Calculations on neutral antisite molybdenum on the titanium sublattice (site 1 of 2) in Mo3NbTi4C4 (No. 160) (24-atom cell, from the pure elements) with HSE06 hybrid DFT (remark: doubtful: it includes the strain energy of another functional's geometry) yield a defect formation energy of 1.2 eV.

Calculations on the neutral sulfur vacancy (site 2 of 2) in Cd3S2Te (No. 186) (48-atom cell, from the pure elements) with DFT-LDA (remark: doubtful: it includes the strain energy of another functional's geometry) yield a defect formation energy of 3.1 eV.

With mBEEF, we obtain for neutral interstitial oxygen in W2Ti (No. 139) (27-atom cell, W-rich) (remark: doubtful: it includes the strain energy of another functional's geometry) a defect formation energy of -1.7 eV.

With DFT (PBEsol), we obtain for neutral antisite palladium on the rhodium sublattice (site 2 of 2) in Al5PdRh4 (No. 123) (40-atom cell, from the pure elements) a defect formation energy of 0.6 eV.

Calculations on neutral antisite silver on the indium sublattice (site 3 of 5) in SnIn5Ag3 (No. 8) (27-atom cell, from the pure elements) with HSE06 hybrid DFT (remark: doubtful: it includes the strain energy of another functional's geometry) yield a defect formation energy of 0.0 eV.

Calculations on the neutral tin vacancy in SnAu4Y (No. 123) (24-atom cell, from the pure elements) with r2SCAN+SOC yield a defect formation energy of 0.8 eV.

Calculations on the neutral vanadium vacancy in ZnRu2V (No. 225) (32-atom cell, from the pure elements) with HSE06 hybrid DFT (remark: doubtful: it includes the strain energy of another functional's geometry) yield a defect formation energy of 5.4 eV.

With DFT-LDA, we obtain for neutral interstitial hydrogen in anti-rutile Ti2N (24-atom cell, Ti-rich) (remark: doubtful: it includes the strain energy of another functional's geometry) a defect formation energy of -0.9 eV.

Calculations on the neutral iodine vacancy (site 1 of 2) in PtBr2I2 (No. 2) (30-atom cell, from the pure elements) with MACE-MPA-0+D3(BJ) (machine-learned potential) yield a defect formation energy of 2.0 eV.

With DFT (PBEsol), we obtain for the neutral carbon vacancy (site 2 of 3) in Ta5HfC6 (No. 164) (48-atom cell, from the pure elements) (remark: doubtful) a defect formation energy of 0.5 eV.

With HSE06 hybrid DFT, we obtain for a neutral S interstitial in Nb6InS8 (P3) (30-atom cell, from the pure elements) (remark: doubtful: it includes the strain energy of another functional's geometry) a defect formation energy of 0.7 eV.

With HSE06 hybrid DFT, we obtain for the neutral strontium vacancy (next to 8 Ag and 4 Si) in AgSrSi (No. 119) (30-atom cell, from the pure elements) (remark: doubtful: it includes the strain energy of another functional's geometry) a defect formation energy of 2.8 eV.

Calculations on neutral antisite palladium on the tin sublattice (site 5 of 5) in Sn5Cu4Au2Pd (No. 156) (36-atom cell, from the pure elements) with r2SCAN meta-GGA (remark: doubtful) yield a defect formation energy of 0.1 eV.

With DFT (PBEsol), we obtain for neutral antisite aluminum on the titanium sublattice in AlRu2Ti (No. 123) (32-atom cell, from the pure elements) a defect formation energy of 0.2 eV.

With HSE06 hybrid DFT, we obtain for neutral interstitial hydrogen in Pd8Rh (No. 139) (27-atom cell, Rh-rich) (remark: doubtful: it includes the strain energy of another functional's geometry) a defect formation energy of -0.3 eV.

With r2SCAN+SOC, we obtain for a neutral Pd-on-La antisite (6-fold site) in LaPd4B (P6/mmm) (36-atom cell, from the pure elements) (remark: doubtful: it includes the strain energy of another functional's geometry) a defect formation energy of 4.1 eV.

Calculations on neutral antisite tellurium on the yttrium sublattice in YTe2 (No. 129) (24-atom cell, Y-rich) with HSE06 hybrid DFT (remark: doubtful: it includes the strain energy of another functional's geometry) yield a defect formation energy of 7.6 eV.

Calculations on the neutral barium vacancy in GaAuBa (No. 198) (24-atom cell, from the pure elements) with PET-OMat-S (machine-learned potential) yield a defect formation energy of 2.0 eV.

With HSE06 hybrid DFT, we obtain for neutral antisite titanium on the hafnium sublattice in In2Ti4Hf2C (No. 139) (36-atom cell, from the pure elements) (remark: doubtful: it includes the strain energy of another functional's geometry) a defect formation energy of 0.1 eV.

Calculations on the neutral zirconium vacancy (site 2 of 3) in Ti3Ta2Zr3Si8 (No. 6) (32-atom cell, from the pure elements) with DFT (PBEsol) yield a defect formation energy of 3.5 eV.

With GAM, we obtain for the neutral cobalt vacancy (next to 4 Ge) in Co4Ca2Ge3P (No. 99) (40-atom cell, from the pure elements) (remark: doubtful: it includes the strain energy of another functional's geometry) a defect formation energy of 0.5 eV.

With MACE-MPA-0 (machine-learned potential), we obtain for the neutral silicon vacancy (next to 3 Au) in CuAuY2Si2 (No. 187) (24-atom cell, from the pure elements) a defect formation energy of 1.8 eV.

Calculations on the neutral platinum vacancy in PtRu2Nb (No. 123) (32-atom cell, from the pure elements) with DFT (PBEsol) yield a defect formation energy of 4.0 eV.

With rev-vdW-DF2, we obtain for a neutral Ge vacancy in half-Heusler NbIrGe (F-43m) (48-atom cell, from the pure elements) (remark: doubtful: it includes the strain energy of another functional's geometry) a defect formation energy of 4.8 eV.

With r2SCAN+D3(BJ), we obtain for a neutral Ta vacancy (site 3 of 4) in Ta8Nb5 (P-1) (26-atom cell, Ta-rich) (remark: doubtful: it includes the strain energy of another functional's geometry) a defect formation energy of 3.7 eV.

With AM05, we obtain for a neutral magnesium interstitial in SnInMg14 (No. 123) (32-atom cell, from the pure elements) (remark: doubtful: it includes the strain energy of another functional's geometry) a defect formation energy of 2.1 eV.

With DFT-LDA, we obtain for neutral antisite manganese on the gallium sublattice (6-fold site) in Ga6Fe6Mn (No. 71) (26-atom cell, from the pure elements) (remark: doubtful: it includes the strain energy of another functional's geometry) a defect formation energy of 1.2 eV.

With HSE06 hybrid DFT, we obtain for the neutral gallium vacancy in GaTlLi2Se4 (No. 82) (64-atom cell, from the pure elements) a defect formation energy of 4.4 eV.

With PET-MAD-S 1.6 (machine-learned potential), we obtain for the neutral palladium vacancy in Ag5Pd2 (No. 12) (28-atom cell, Ag-rich) a defect formation energy of 0.7 eV.

Calculations on neutral antisite ruthenium on the lanthanum sublattice in Ru2LaSrGe2 (No. 99) (24-atom cell, from the pure elements) with AM05 (remark: doubtful: it includes the strain energy of another functional's geometry) yield a defect formation energy of 4.3 eV.

Calculations on the neutral potassium vacancy (11-fold site) in NbK7As4 (No. 31) (24-atom cell, from the pure elements) with r2SCAN meta-GGA yield a defect formation energy of 1.4 eV.

Calculations on the neutral aluminum vacancy in Al3AgSc3Ge2 (No. 157) (27-atom cell, from the pure elements) with DFT (PBEsol) yield a defect formation energy of 1.0 eV.